Simulation summary

| Compound | Theory | Result |
|---|---|---|
| F-43m AlSb(110) on P21/m HfSe3(001) | r2SCAN+rVV10 with HSE06 band edges | valence band offset of AlSb with respect to HfSe3 0.313 eV; conduction band offset of AlSb with respect to HfSe3 1.04 eV |
| R-3m B6As(10-11) on P-4m2 CdZnTe2(100) [zincblende (110)], fit 2 | r2SCAN+rVV10 with HSE06 band edges | valence band offset of B6As with respect to CdZnTe2 -0.705 eV; conduction band offset of B6As with respect to CdZnTe2 1.16 eV |
| I-42d AgGaSe2(110) on Fm-3m CaF2(111) | r2SCAN+rVV10 with HSE06 band edges | valence band offset of AgGaSe2 with respect to CaF2 4.78 eV; conduction band offset of AgGaSe2 with respect to CaF2 -3.32 eV |
| Pnma GeSe(100) deposited on P-4m2 CdZnTe2(100) [zincblende (110)], lattice match 2 | r2SCAN+rVV10 with HSE06 band edges | valence band offset of GeSe with respect to CdZnTe2 0.546 eV; conduction band offset of GeSe with respect to CdZnTe2 0.349 eV |